DFT results

At the r2SCAN+rVV10 level, wurtzite AlN doped with 16.7% Sc on the cation sites (film orientation (0001), -2% biaxial strain, Al40Sc8N48 simulation cell, one quasi-random structure) shows a ρ of 3.419 g/cc, an effective polar phonon frequency perpendicular to c of 668 cm⁻¹ and a c-axis effective polar phonon wavenumber of 590 cm⁻¹. According to CCSD(T)//PBE0-D3(BJ), the gas-phase reaction Al(OEt)3 + NH3 → Al(NH2)(OEt)2 + EtOH (remark: not checked against measurements) has a heat of reaction at 298 K (ΔH, negative if exothermic) of 45.5 kJ mol⁻¹. According to rev-vdW-DF2, TiN(111) with a full layer of O in place of the next N layer, with adsorbed O3 (coverage 1.08 per nm², reacted: split into O (on Ti) and O2 (on Ti), 1 O-O bond opened) (remark: not checked against measurements; an idealized termination; other products may be lower) has a reactive adsorption energy from the gas (negative if exothermic) of -5.18 eV. At the RPBE//r2SCAN+rVV10 level, a rearranged form of amorphous InGaZnO4 with OH, after adsorbing 6.9 HF per nm² (1.16 nm² cell) (remark: a rebuilt layer, which a real surface needn't reach; one patch of a glass that a learned potential made) shows an E_vac(modified) − E_vac(unmodified), each relative to the potential deep in the slab of 0.47 eV. According to r2SCAN+rVV10 on rev-vdW-DF2 geometries, an ordered monolayer of the carboxylic acid C13H26O2 (R-COOH → RCOO* + H*, R = dodecyl, H* on a surface anion) on adsorbate-free Cu2O(111) (1-molecule cell, 3.23 molecules/nm²) (remark: this kind of calculation missed its lab check; such changes were mostly too negative; a non-stoichiometric surface may be more stable; protons moved, so the layer isn't quite the equation's product; includes a rearrangement of the surface) has a work function shift relative to the uncoated surface, from the vacuum potential step in the absence of band bending of -1.19 eV. At the rev-vdW-DF2 level, an ordered monolayer of the carboxylic acid C7H6O2 (R-COOH → RCOO* + ½ H2, R = phenyl) on adsorbate-free Mo(110) surface (2-molecule cell, 4.77 molecules/nm²) (remark: not checked against measurements) shows a work function of the surface without the monolayer of 4.84 eV. According to DD-PBE0, fluorine incorporated in place of oxygen in an amorphous In-Ga-O network (In-to-Ga ratio of 2 to 1) (O site, host d(O–In) = 2.12, 2.15, 2.24, 2.26 Å, EF = E_CBM, μ = ½E(F2) and ½E(O2)) (remark: a learned potential made the glass; not checked against measurements; one site in one model) has an E^f (q = +1) of -0.75 eV and an E^f (q = -1) of 0.65 eV. According to RPBE on r2SCAN geometries, Ge_Ir at the (111) intrinsic stacking fault in Ir (iridium) (Fm-3m, No. 225) (remark: not checked against measurements) has an E_seg at the site nearest the fault plane, negative for binding of -0.244 eV. At the PBE0-D3(BJ) on r2SCAN+rVV10 geometries level, the reaction Si-O + H2O → Si-OH + H-O of one molecule with one Si-O bond in reduced-density amorphous SiO2 (single reaction site chosen for low ETS and low E_product, 1.63 Å bond, first shell of attacked Si: 4 O, of leaving O: 2 Si, θ(Si–O–Si) = 160°) (remark: barely checked against measurements; the glass is a bond-switching model; probably about 0.2 eV too low, to judge by coupled cluster on molecules) shows an ETS (vs. free gas + empty glass) of 0.57 eV and an activation energy Ea from the lowest-energy pre-reaction state at the bond of 1.04 eV. According to r2SCAN+rVV10, methoxo(methyl)bis(methylcyclopentadienyl)hafnium adsorbed on a full inhibitor layer of butanethiol (bound by BuSH → C4H9S* + ½ H2; 6.1 per nm²), less one molecule per cell, on Cu(111) (clean surface) (1.48 nm² supercell) (remark: not checked against measurements) has an adsorption energy of the intact molecule, negative when bound of -0.66 eV. According to scalar-relativistic PBE0, the F + Zr system (two neutral atoms in free space) (most stable electronic state found, E = 0 for the dissociated atoms) (remark: not checked against measurements) has an interaction energy at a separation of 1 Å of 45.14 eV, an interaction energy at a separation of 1.1 Å of 25.68 eV, an interaction energy at a separation of 1.2 Å of 13.36 eV, an interaction energy at a separation of 1.3 Å of 5.267 eV, an interaction energy at a separation of 1.4 Å of 0.087 eV and an interaction energy at a separation of 1.5 Å of -3.108 eV. According to LAK on r2SCAN geometries, an In atom (neighbours O at 2.08, 2.10, 2.19, 2.23, 2.25 and 2.30 Å; nearest metal Ga at 3.02 Å; 5.0 Å from the defect) at an O vacancy (charge +1; the missing O was bonded to 1 Ga and 2 Zn; nearest metals Zn at 1.7 Å, Ga at 1.7 Å, Zn at 2.3 Å, Zn at 2.6 Å and Ga at 3.3 Å) in amorphous indium gallium zinc oxide with an atomic ratio of In:Ga:Zn = 1:3:6 (remark: a learned potential made the glass; this form is never the stable one in HSE06) has a s contribution to the local spin moment in the PAW sphere of 0.001 electrons, an atomic p spin population (PAW sphere) of 0.001 electrons and a l = 2 spin population in the atom's PAW augmentation sphere of 0.000 electrons. According to r2SCAN+rVV10 with PBEsol's Born charges and ε∞, rutile TiO2 with 4 Te for Ti in 8 formula units (one quasi-random cell, stress-free, space group P1, the ideal rutile cell's axes a ≤ b, single domain at 0 K and fixed strain) (remark: this method missed its lab check; functionals give different forms of the rutile cell; the cell is polar, so this may be a frozen ferroelectric's response; undoped rutile TiO2 comes out much too soft) has a smallest principal component of the static permittivity tensor of 29.7, a median eigenvalue of the static permittivity tensor εs of 40.0 and a static dielectric constant εs (largest principal component) of 40.5. According to rev-vdW-DF2, a bilayer of WSSe (S-W-Se from the bottom) on WSe2 in AbA BaB stacking (sites lettered from the bottom, anions in capitals, strained to a common lattice) (remark: not checked against measurements) has a vacuum-aligned VBM (upper-side vacuum) of -4.654 eV and a conduction band minimum relative to the top vacuum level of -3.685 eV. According to optB86b-vdW on r2SCAN geometries, a Si-for-vanadium substitution (Si_V) in V2AlC (vanadium aluminium carbide) (P6_3/mmc, No. 194) (remark: not checked against measurements) has a Si impurity formation energy, referenced to bulk Si and bulk V of 2.73 eV. According to ωB97M-V//ωB97X-D3(BJ), gaseous ZnH(iPr) (name: hydrido(isopropyl)zinc) has an energy change of the cation on relaxation from the neutral geometry of -0.59 eV. According to PBE0-D3(BJ)//ωB97X-D3(BJ), the gas-phase dissociative ionization e⁻ + InMe(SiH3) → InMe + SiH3⁺ + 2 e⁻ (remark: not checked against measurements) has a reaction threshold energy from thermochemistry at 0 K of 9.37 eV. According to LC-ωPBE-D3(BJ)/SMD//B3LYP-D4, H2O + Ga(OH)2(PH2)(H2O) → PH3 + Ga(OH)3(H2O) (in water) (non-ionized species at 1 mol·L⁻¹ in pure water, solvent not modeled explicitly) (remark: checked against only a few measurements) has a Gibbs free energy of reaction at 25 °C of -17.4 kJ mol⁻¹. At the r2SCAN+rVV10 level, H2 adsorbed on a full inhibitor layer of acetylacetone (enol) (bound by Hacac + OH* → C5H7O2* + H2O; 2.0 per nm²) on amorphous TiO2 with 4.1 OH/nm² (1.46 nm² supercell) (remark: one patch of a glass that a learned potential made) shows an adsorption-induced change in cell dipole moment, positive with the positive end outward of 0.00 e Å, a zero-point energy correction to the adsorption energy of 0.07 eV and an adsorption entropy from harmonic vibrational frequencies at 250 °C and 1 bar of -83 J/(mol K). At the transition-state theory on RPBE//r2SCAN+rVV10 level, the etch step (*N)SiF3 + H2O(g) → *NH + SiF3(OH)(g) (H2O breaking the last Si-N back bond; once the site has reacted with 2 HF; the site also has a dative bond) on β-Si3N4(0001) with surface densities of 6.0 NH2/nm² and 6.0 NH/nm² (1.50 nm² surface cell) (remark: r2SCAN+rVV10 missed its lab check on barriers; the reference surface relaxed to a lower form) shows a base-10 logarithm of the forward rate per unoccupied site in s⁻¹, from the gas at 1 Torr, 25 °C of -15.9, a base-10 logarithm of the forward rate per unoccupied site in s⁻¹, from the gas at 1 Torr, 250 °C of -8.5 and a base-10 logarithm of the forward rate per unoccupied site in s⁻¹, from the gas at 1 Torr, 600 °C of -4.5. At the r2SCAN-D4//ωB97X-D3(BJ) level, gaseous MoF2Cl4 (name: tetrachlorodifluoromolybdenum) (remark: not checked against measurements) shows a first vertical ionization energy of 10.76 eV, an adiabatic IP of 10.23 eV, an EA_vert of 4.14 eV, an adiabatic electron affinity Eea of 4.47 eV and a vertical detachment energy of the anion of 4.50 eV. According to r2SCAN+rVV10, CHF3 bound to hydroxylated monoclinic ZrO2(-111), areal density of bridging OH 4.5/nm² (molecularly adsorbed at 0.75 per nm²) (remark: not checked against measurements) has an adsorption energy, negative when adsorption is favourable of -0.62 eV. At the HISS level, near-interfacial V_O defect containing 2 added F atoms, a-HfO2 on a-In2O3 (0.6 Å into the a-In2O3 from interface 1) (remark: one site in one model; a lower structure may be missing; not checked against measurements) shows a passivation energy with respect to molecular F2 for EF at midgap of amorphous In2O3 (exothermic < 0) of -5.36 eV and an energy of the passivation reaction with 2 HF that releases H2 (negative = exothermic), EF at midgap of amorphous In2O3 of 0.72 eV. According to a collision-limit estimate on ωB97M-V//PBE0-D3(BJ), the gas-phase reaction Ti(NMe2)3(OiPr) → Ti(NMe2)2(OiPr) + NMe2 (remark: not checked against measurements; unsure, as CCSD(T) disagrees) has an upper-limit estimate of log10(k∞ / s⁻¹) at T = 200 °C of -13.6, an upper-limit estimate of log10(k∞ / s⁻¹) at T = 300 °C of -7.7 and an upper-limit estimate of log10(k∞ / s⁻¹) at T = 400 °C of -3.6.